{"formula": "isolated neutral Al–In atom pair", "case": "lowest state found, E(AB) − E(A) − E(B)", "xc": "scalar-relativistic Hartree-Fock", "remark": "not checked against measurements", "energy relative to the separated atoms at R = 0.5 Å [eV]": 1205.7, "energy relative to the separated atoms at R = 0.6 Å [eV]": 697.1, "energy relative to the separated atoms at R = 0.7 Å [eV]": 433.4, "energy relative to the separated atoms at R = 0.8 Å [eV]": 278.0, "energy relative to the separated atoms at R = 0.9 Å [eV]": 173.5, "energy relative to the separated atoms at R = 1 Å [eV]": 109.1}
{"formula": "one N atom replacing one O atom in amorphous In-Ga oxide (In:Ga atomic ratio 1:1)", "case": "charge -1, as a nitride ion, with N bonded to Ga at 1.82 Å, Ga at 1.83 Å, In at 2.11 Å", "xc": "r2SCAN", "remark": "a learned potential made the glass", "highest harmonic wavenumber of the defect with the host atoms frozen [cm-1]": 836, "Bader effective charge of that N [e]": -1.60}
{"formula": "CH3CCH adsorbed on TiN(100) exposing both N and Ti atoms", "xc": "RPBE//rev-vdW-DF2", "remark": "the same calculation in rev-vdW-DF2 missed its lab check", "adsorption energy (negative values indicate binding) [eV]": 0.21, "energy of formation from CH4(g) and H2(g) [eV]": 5.17}
{"formula": "bare NiSi(010), in the setting Pnma, whose b is the shortest axis", "case": "surface Si atom (bonded to 4 Ni and Si, and to As of the adsorbate; 0.1 Å above the adsorbate-free surface's top heavy atom) beside reacted AsH3 (split into AsH (on Ni and Si) and 2 × H (on Si)), coverage 0.89 per nm²", "xc": "PBEsol ΔSCF on r2SCAN+rVV10 geometries", "remark": "its lab check passed, but had no case like this; the thin slab distorts; the surface is metastable, as it has a lower form; other products may be lower", "BE(Si 2p3/2) relative to the Fermi edge with single-line experimental calibration [eV]": 99.63, "ΔBE(Si 2p3/2) vs. the substrate peak [eV]": -0.14}
{"formula": "an extra Co atom in amorphous InGaZnO4", "case": "mean over cells' lowest sites", "xc": "PBEsol on r2SCAN geometries", "remark": "not checked against measurements; a learned potential made the glass; an electronic state is unsure", "(3+/2+) triple donor level above the valence band [eV]": 0.72}
{"formula": "bare W(110) slab", "case": "reaction HfCl4 → HfCl3* + Cl* at a full inhibitor layer of butanethiol (bound by BuSH → C4H9* + S* + ½ H2; 2.7 per nm²), 1.48 nm² of surface per supercell", "xc": "optB88-vdW//r2SCAN+rVV10", "remark": "not checked against measurements; the inhibitors move aside, over an unknown barrier", "reaction energy from the separated reactants to the adsorbed products [eV]": -0.87}
{"formula": "bare Mo(110)", "case": "C atom (in C3H9Si; bonded to 3 H and Si, and to Mo of the surface; one of 2 alike) of the adsorbed product of the step SiMe3(NMe2) → SiMe3* + NMe2*, coverage 0.89 per nm²", "xc": "PBEsol ΔSCF on r2SCAN+rVV10 geometries", "remark": "not checked against measurements; the product may have lower forms", "C 1s BE shift from C attached to 3 H and one Si in TMSDMA vapor, after addition of the adsorbate-free substrate's work function [eV]": -0.98}
{"formula": "amorphous ternary oxide containing indium and zinc in a mole ratio of 1 to 3", "case": "O atom (bonded to 1 In and 4 Zn at 1.99 to 2.31 Å), quenched sample no. 3, free of defects", "xc": "LAK on r2SCAN geometries", "remark": "such values missed their lab check; a learned potential made the glass", "electric quadrupole coupling constant C_Q of the O-17 nucleus [MHz]": -1.18}
{"formula": "alpha-Al2O3", "sg": "R-3c", "case": "Pd on Al's site, net spin 2 μB at charge -1 and 1 μB at charge -2", "xc": "HSE06", "total mass-weighted distortion ΔQ (-1/-2) [amu^½ Å]": 2.74, "maximum atomic displacement between charge states -1 and -2 [Å]": 0.22}
{"formula": "amorphous multicomponent oxide with In, Ga and Zn cations in a mole ratio of 5:1:3", "case": "In atom (bonded to 5 O; to 6 O without the defect; 2.35 Å from the defect) at an O vacancy (charge +2; the missing O was bonded to 2 In and 1 Zn; nearest metals Zn at 2.2 Å, In at 2.3 Å, In at 2.7 Å, Zn at 3.2 Å and In at 3.3 Å)", "xc": "LAK on r2SCAN geometries", "remark": "such values missed their lab check, which had only other elements; a learned potential made the glass", "¹¹⁵In quadrupolar coupling constant C_Q [MHz]": 222}
{"formula": "bcc Fe", "sg": "Im-3m", "case": "Au_{Fe}", "xc": "RPBE", "remark": "this method missed its lab check", "change in defect formation energy at -1.5% volumetric strain under hydrostatic deformation [meV]": 212, "change in defect formation energy at +1.5% volumetric strain under hydrostatic deformation [meV]": -208, "ΔE_f at -2% biaxial strain in the (110) plane [meV]": 338, "ΔE_f at +2% biaxial strain in the (110) plane [meV]": -296, "strain-induced shift in formation energy, uniaxial stress along [100], ε = -1% [meV]": 42, "strain-induced shift in formation energy, uniaxial stress along [100], ε = +1% [meV]": -42}
{"formula": "aqueous-phase [MoO3F(H2O)]−", "case": "distorted trigonal bipyramidal, singlet", "xc": "ωB97M-V/SMD//B3LYP-D4 with no outer waters", "ε_HOMO [eV]": -10.288, "LUMO energy (may be a diffuse state) [eV]": 0.784, "solvation energy ΔE_solv in implicit solvent [kJ/mol]": -300.1, "μ (center-of-mass origin) [D]": 6.75}